According to PBEsol, a neutral P vacancy (site 1 of 5) in rhombohedral BGa₄P₅ [R3m] (40-atom cell) (remark: doubtful: the moment doesn't fit the electron count, so bands are partly filled on this k-mesh) has a calculated widest gap in the density of states around E_F of 0.260 eV and a calculated energy of the lowest unoccupied state relative to the highest occupied state of 0.000 eV.